Crystal, Space group, Case, Functional, Remark, C_Q(⁹¹Zr) [MHz]
monoclinic ZrO2, P21/c, "Cl_O-F_O pair, charge +1, spin 1/2, on the O site with 3 Zr at a mean 2.09 Å and the O site with 3 Zr at a mean 2.09 Å, about C1 symmetry, nucleus: Zr with 7 O at 2.05 to 2.26 Å, 3.23 Å from the atom with the most spin", r2SCAN on HSE06 geometries, not checked against measurements, -31.8
HfZrO4, Pc, "C_O-C_O pair, polar orthorhombic phase, Hf and Zr in alternate (001) planes, charge -1, spin 1/2, on the O site with 2 Hf and 2 Zr at a mean 2.19 Å and the O site with 2 Hf and 2 Zr at a mean 2.19 Å, about C1 symmetry, nucleus: Zr with 6 O at 2.04 to 2.76 Å and 2 C at 2.17 to 2.21 Å, 2.21 Å from the atom with the most spin", DD-PBE0 on HSE06 geometries, not checked against measurements; this charge is never the stable one, 73.7